DFT results

Ga2TeS2 [I41md], gap: G0W0, wavelength: 589, thickness: 500
functional: r2SCAN with independent particles and G0W0's gap, at long wavelengths
long-wave refractive index by independent particles: 2.37
long-wave birefringence by independent particles: 0.017

monoclinic Al8Mo3 (10-1) [C2/m]
functional: r2SCAN
surface energy: 2.04 J/m2

orthorhombic Cs2MnTe2 [Ibam]
functional: r2SCAN+rVV10
magnetic moment: 0.00 μB/atom

orthorhombic AgCd2GaS4 [Pmn21]
functional: r2SCAN's bands fitted to HSE06's (with spin-orbit coupling)
band gap of the bands used, in HSE06 with spin-orbit coupling: 2.23 eV

tetragonal GeHf3O8 [I-42m]
functional: r2SCAN
density: 9.43 g/cm³
energy above competing phases: 12 meV/atom
cohesive energy: 7.11 eV/atom

cubic tin diselenide [Fd-3m]
functional: r2SCAN
bulk modulus: 37 GPa

rhombohedral BiSn3Te4 [R-3m]
functional: r2SCAN+rVV10
volume: 31.8 Å³/atom

Hg2SeS [P-4m2]
functional: LDA
magnetic moment: 0.00 μB/atom

NdBr2Cl [Pm], (001) surface
functional: r2SCAN+rVV10
surface energy: 0.22 J/m2

orthorhombic lanthanum lutetium oxide
functional: a fit to the RPA's screening (on r2SCAN's bands)
inverse range of the screening: 1.44 Å⁻¹

Hf2BN [Cmcm]
functional: rev-vdW-DF2
volume: 12.3 Å³/atom

chalcopyrite As2BeGe
functional: r2SCAN+rVV10
lattice thermal conductivity along a at 300 K by the Boltzmann equation in r2SCAN: 47.66 W/(m K)
lattice thermal conductivity along b at 300 K by the Boltzmann equation in r2SCAN: 47.66 W/(m K)
lattice thermal conductivity along c at 300 K by the Boltzmann equation in r2SCAN: 45.84 W/(m K)
free path beyond which half of the heat is carried at 300 K by the Boltzmann equation in r2SCAN: 382.8 nm
mean lattice thermal conductivity with one isotope of each element at 300 K by the Boltzmann equation in r2SCAN: 49.70 W/(m K)
share of the heat-carrying phonons' scattering that is by four-phonon collisions at 300 K by the Boltzmann equation in r2SCAN: 6.1 %